At the r²SCAN level, hexagonal Ti3C4N8 [P63/mmc, hexagonal] shows a volume of 11.1 Å³/atom.
According to r²SCAN, Ba3Sr4La3Gd3NiTe12 [P1] has a volume of 36.4 Å³/atom.